DFT results

YAG (yttrium aluminum garnet) in Ia-3d, No. 230, substitutional Mg on the Y site (Mg_Y); DD-RSH-CAM (remark: this charge state isn't settled); shortest Mg–O separation, defect charge +3: 1.96 Å; off-centre displacement of the Mg atom at charge +3: 0.67 Å